Calculated properties

At the r²SCAN level, nickel copper phosphide (Ni5CuP) (P4/mmm, no. 123) shows a density of 8.32 g/cm³, an energy above competing phases of 61 meV/atom, a cohesive energy of 4.55 eV/atom and a states at Fermi level of 0.88 per eV per atom.

At the r²SCAN level, zirconium nickel germanide (ZrNiGe) (Pnma, no. 62) shows a density of 7.93 g/cm³, a cohesive energy of 5.56 eV/atom and a states at Fermi level of 0.174 per eV per atom.

At the r²SCAN level, potassium niobium bromide (KNbBr6) (F-43m, no. 216) shows a density of 3.48 g/cm³, an energy above competing phases of 11 meV/atom and a cohesive energy of 3.18 eV/atom.

According to r²SCAN, calcium neptunium nitride (Ca3NpN4) (I4/mmm, no. 139) has a density of 5.90 g/cm³ and a cohesive energy of 5.14 eV/atom.

At the PBE level, molybdenum chromium phosphide (Mo2CrP) (I-42m, no. 121) shows a density of 8.29 g/cm³, an energy above competing phases of 63 meV/atom, a cohesive energy of 5.35 eV/atom and a states at Fermi level of 0.84 per eV per atom.

At the PBE level, SnCa2Te2I2 (R-3m, no. 166) shows a density of 4.30 g/cm³, an energy above competing phases of 24 meV/atom and a cohesive energy of 3.30 eV/atom.

According to r²SCAN, Mn3Ni4Cu2Al3 intermetallic (Immm, no. 71) has a density of 6.85 g/cm³, an energy above competing phases of 16 meV/atom, a cohesive energy of 4.31 eV/atom and a states at Fermi level of 0.40 per eV per atom.

In the lab, ZnCl2 (I-42d) shows a density of 2.91 g/cm³ (α). In the lab, ZnCl2 (phase not stated) shows a cohesive energy of 789.14 kJ/mol (atomisation enthalpy at 298 K). According to r²SCAN+rVV10, ZnCl2 (I-42d) has a density of 3.14 g/cm³, an energy above competing phases of -737 meV/atom and a cohesive energy of 2.86 eV/atom.

According to r²SCAN+rVV10, Re2TcO8Cl2 (P-1) has a density of 4.97 g/cm³ and a cohesive energy of 5.23 eV/atom.

At the r²SCAN level, Mn2SbO6 (P42/mnm, no. 136) shows a density of 5.81 g/cm³, a cohesive energy of 4.75 eV/atom and a states at Fermi level of 0.12 per eV per atom.

At the PBE level, lithium hafnium iridium boride (LiHf2Ir5B2) (P4/mbm, no. 127) shows a density of 16.61 g/cm³, an energy above competing phases of 52 meV/atom, a cohesive energy of 7.09 eV/atom and a states at Fermi level of 0.25 per eV per atom.

According to r²SCAN+U, rhombohedral ZrCoF6 has a density of 3.63 g/cm³ and an energy above competing phases of 21 meV/atom.

At the PBE level, CaRe2B2 (I4/mmm) shows a density of 8.61 g/cm³, an energy above competing phases of 189 meV/atom, a cohesive energy of 6.10 eV/atom and a states at Fermi level of 0.45 per eV per atom.

At the r²SCAN level, calcium iron palladium oxide (Ca2FePdO4) (I4/mmm, no. 139) shows a density of 5.15 g/cm³ and a cohesive energy of 5.15 eV/atom.

According to r²SCAN, potassium lead oxide (K2PbO3) (P63/mcm, no. 193) has a density of 5.70 g/cm³, an energy above competing phases of -60 meV/atom and a cohesive energy of 3.58 eV/atom.

According to r²SCAN, PrGa2 (P6/mmm) has a density of 6.77 g/cm³, an energy above competing phases of -83 meV/atom and a states at Fermi level of 0.40 per eV per atom.

According to r²SCAN+U, copper aluminum chromium oxide (Cu2AlCrO4) (P-3m1, no. 164) has a density of 5.41 g/cm³ and an energy above competing phases of 9 meV/atom.

Measurements on TaS2 (hexagonal) find a density of 6.86 g/cm³ (298 K). Measurements on TaS2 (phase not stated) find a cohesive energy of 5.87 eV per atom. According to r²SCAN+rVV10, 6R-TaS2 (R3m, no. 160) has a density of 7.01 g/cm³, an energy above competing phases of 6 meV/atom, a cohesive energy of 6.03 eV/atom and a states at Fermi level of 0.54 per eV per atom.

At the r²SCAN+U level, lithium nickel oxide (LiNi3O4) (I4132, no. 214) shows a density of 5.83 g/cm³, an energy above competing phases of 25 meV/atom and a states at Fermi level of 0.19 per eV per atom.

According to PBE, potassium platinum telluride (K2PtTe2) (Immm, no. 71) has a density of 5.21 g/cm³, an energy above competing phases of -34 meV/atom and a cohesive energy of 3.24 eV/atom.

At the PBE level, TiCo3B2 (P6/mmm) shows a density of 6.95 g/cm³, a cohesive energy of 5.94 eV/atom and a states at Fermi level of 0.53 per eV per atom.

According to r²SCAN, ZrIr intermetallic (Cmcm, no. 63) has a density of 12.93 g/cm³, an energy above competing phases of 32 meV/atom, a cohesive energy of 7.35 eV/atom and a states at Fermi level of 0.64 per eV per atom.

According to r²SCAN+rVV10, cesium manganese selenide (Cs2MnSe2) (Ibam, no. 72) has a density of 4.47 g/cm³, an energy above competing phases of -35 meV/atom and a cohesive energy of 3.40 eV/atom.

According to PBE, B4CN4 (Amm2, no. 38) has a density of 1.62 g/cm³, an energy above competing phases of 112 meV/atom and a cohesive energy of 7.00 eV/atom.

At the r²SCAN level, Ca2BiO6As (Cmc21, no. 36) shows a density of 5.20 g/cm³, an energy above competing phases of -43 meV/atom and a cohesive energy of 4.94 eV/atom.

At the PBE level, PtSbSe (P213, no. 198) shows a density of 9.89 g/cm³, an energy above competing phases of 10 meV/atom, a cohesive energy of 4.04 eV/atom and a states at Fermi level of 0.46 per eV per atom.

According to r²SCAN, ReOs9 intermetallic (R3m, no. 160) has a density of 22.37 g/cm³, an energy above competing phases of 50 meV/atom, a cohesive energy of 8.05 eV/atom and a states at Fermi level of 0.58 per eV per atom.

At the PBE level, MnCoP (Pnma) shows a density of 7.11 g/cm³, an energy above competing phases of -77 meV/atom, a cohesive energy of 4.77 eV/atom and a states at Fermi level of 0.28 per eV per atom.

At the r²SCAN+rVV10 level, OsCsTeO6 (P-4m2, no. 115) shows a density of 6.91 g/cm³, an energy above competing phases of -28 meV/atom and a cohesive energy of 4.62 eV/atom.

Experiment gives Li2SrSnS4 (I-42m) a density of 3.296 g/cm³ (tetragonal, calculated from X-ray cell). According to r²SCAN+rVV10, lithium strontium tin sulfide (Li2SrSnS4) (I-42m, no. 121) has a density of 3.28 g/cm³, an energy above competing phases of -15 meV/atom and a cohesive energy of 4.06 eV/atom.

At the r²SCAN level, zirconium tantalum nitride (ZrTaN) (P4/nmm, no. 129) shows a density of 10.95 g/cm³, a cohesive energy of 7.42 eV/atom and a states at Fermi level of 0.46 per eV per atom.

At the r²SCAN+U level, Ba2MnReO6 (R-3m) shows a density of 7.28 g/cm³, an energy above competing phases of 80 meV/atom and a states at Fermi level of 0.28 per eV per atom.